DFT results

Calculations on a (11-20)-oriented Ru₃Mo₂W surface in No. 187 (8.2 Å thin film) with r2SCAN+SOC yield a work function of 4.19 eV.

Calculations on the point defect Ti_Al⁰ (next to 8 Al and 4 Nb) in Al₁₀Nb₃Ti₃ in No. 65 (calculated in a cell of 32 atoms) with DFT-PBEsol yield a density of states within about 0.4 eV of the Fermi level of 0.594 states/eV per atom.

Calculations on As substituting for N (next to 1 P) in Zn2PN3 in Cmc21 (1 in 18) with DFT-PBEsol yield a substitution energy of 3.40 eV.

Calculations on the (100) surface of PdZrAs2 in P4/nmm (9.7 Å film) with DFT-HSE06 yield a computed band gap of 0.00 eV.

With DFT-HSE06, we obtain for the point defect C_O in Al₂NiO₄ in No. 141 (on 1 of 16 sublattice sites) (remark: doubtful: the cell isn't fully relaxed) a density of states within about 0.4 eV of the Fermi level of 0.000 states/eV per atom, a net spin moment of the cell of 6 μB and a largest spin moment on one atom of 1.730 μB.

With HSE03, we obtain for the (110) surface of Hf5Te4 in I4/m (7.5 Å film) a computed band gap of 0.00 eV.

Calculations on the point defect Li_Zr (8-fold site) in Zr₃GeO₈ in No. 121 (on 1 of 6 sublattice sites) with vdW-DF-cx yield a net spin moment of the cell of 3 μB and a largest spin moment on one atom of 0.488 μB.

With DFT-r2SCAN, we obtain for MnNb₂Ta₂ in No. 139 a density of states within about 0.4 eV of the Fermi level of 0.836 states/eV per atom.

Calculations on Mg3VRh4 in P4/mmm with DFT (LDA) (remark: doubtful: it includes the strain energy of another functional's geometry) yield a formation energy of -0.44 eV per atom.

With DFT-PBEsol, we obtain for a neutral Ga vacancy (site 6 of 7) in Ga7N2P3As2 in P1 (28-atom cell, from the pure elements) a formation energy of 3.74 eV.

With r2SCAN+SOC, we obtain for Sn₂Pd₂Y in No. 129 (remark: doubtful: it includes the strain energy of another functional's geometry) a formation energy of -0.74 eV per atom.

With DFT (LDA), we obtain for the (100) surface of BeZnSn2As4 in I-42m (11.5 Å film) a computed band gap of 0.00 eV.

Calculations on YNa₂KCl₆ in No. 148 with TM (remark: doubtful) yield a mean electron effective mass of 4.25 electron masses.

Calculations on the (110) surface of HfS in I41md (17.9 Å film) with HISS yield an electron affinity of 2.54 eV.

Calculations on Mn₂CsFrBr₆ in No. 187 with DFT-HSE06 (remark: not the ground state) yield a net magnetic moment of 1.00 μB per atom.

With r2SCAN+D3(BJ)+SOC, we obtain for Cs2ZnSnTe4 in I-42m a volume of 37.9 Å³ per atom.